{"compound": "monoclinic Ge2S3Se", "space_group": "Cm", "system": "I-on-Se substitution (I_Se), 1 in 6", "method": "rVV10", "energy of substitution [eV]": 0.31}
{"compound": "monoclinic Zn7AlSc2Ca2", "space_group": "Pm", "system": "far pair", "method": "HISS", "remark": "doubtful: it includes the strain energy of another functional's geometry", "E_int of the pair (< 0 for attraction) [eV]": -0.017}
{"compound": "trigonal Ta4SrBa4O15", "space_group": "P-3m1", "method": "HSE", "theoretical E_gap [eV]": 4.55}
{"compound": "rhombohedral CuAu3", "space_group": "R-3m", "expt.": "CuAu3 (phase not stated): formation enthalpy = -0.0417 eV/atom (298 K)", "method": "HSE", "remark": "doubtful: it includes the strain energy of another functional's geometry", "E_form [eV/atom]": -0.02}